Computed values

When oxygen vacancy in amorphous indium–tin–zinc oxide (In:Sn:Zn atomic ratio 1:1:1) (average over sites) is calculated with HSE06 (relaxed in HSE06) (remark: a learned potential made the glass; probably too shallow; leaves out levels buried in the valence band, so may be too shallow; some of its traps are shallow in r2SCAN, and may ionise in a larger cell), the EKS − E_CBM for the filled defect level, q = 0 is -0.98 eV.
When oxygen vacancy in amorphous indium–gallium–zinc oxide (In:Ga:Zn atomic ratio 5:1:3) (mean over 4 sampled sites, local environment of O: 3 In + 1 Zn) is calculated with DFT-HSE06 (remark: a learned potential made the glass; probably too shallow; leaves out levels buried in the valence band; some of its traps are shallow in r2SCAN, and may ionise in a larger cell), the EKS − E_CBM for the filled defect level, q = 0 is -0.89 eV.
We ran HISS on V_OH defect (one H inside an O vacancy) in a-Ga-Sn-Zn-O with Ga:Sn:Zn = 1:2:4 (average over sites) (remark: a learned potential made the glass; not checked against measurements; leaves out levels buried in the valence band, so may be too shallow; some of its traps are shallow in r2SCAN, and may ionise in a larger cell) and found that its EKS − E_CBM for the filled defect level, q = -1 is -1.72 eV.